Calculated properties

According to r2SCAN+rVV10, a Ge_{Ga} center (site 1 of 2) in In₅Ga₂As₇ in #160 (dopant: Ge, 25%) (remark: doubtful) has a cell spin magnetic moment of 0.107 μ_B and a maximum local spin moment of 0.026 μ_B.